Computed values

Crystal  Space group  Case  Functional  Remark  Result
SnPtSe4  -  sheet  PET-MAD-S 1.6+D3(BJ) (machine-learned potential)  -  mean in-plane Young's modulus of the sheet 65.85 N/m
Janus SnSSe  -  at 4 GPa  HSE06  -  calculated smallest direct gap 1.723 eV
NiFe₂Mn  Pmmm  -  PBE  doubtful  density of states within about 0.2 eV of the Fermi level 0.926 states/eV per atom; mean Fermi velocity 2.942 10⁵ m/s; spin polarisation near the Fermi level -14.73 %; largest spin moment on one atom 2.181 μB
ZnNaHCl₂  Pmmm  at 5 GPa  LDA  -  calculated band gap 2.11 eV
LiAg2  Fd-3m  +1% biaxial strain in the (001) plane  AM05  -  density of states within about 0.2 eV of the Fermi level 0.316 states/eV per atom
CoTi₃Si₈  Pm-3m  on the lattice of CoNi3Si8  PBEsol  -  mean distance to the nearest neighbour 2.192 Å; mean distance from the Ti site to its 8 nearest neighbours 2.390 Å
Co5PdNi4  P3m1  -  LDA  -  density of states within about 0.2 eV of the Fermi level 1.030 states/eV per atom; spin polarisation near the Fermi level -68.00 %; largest spin moment on one atom 1.790 μB
NiCo₃SiGe  Pm  -  r2SCAN  doubtful: it includes the strain energy of another functional's geometry  energy of formation -0.21 eV per atom